{"formula": "ordered As2S1.5Te1.5", "sg": "C2/m, monoclinic", "case": "external pressure of 3 GPa", "xc": "r2SCAN+D3(BJ)", "mean atomic volume [Å3/atom]": 23}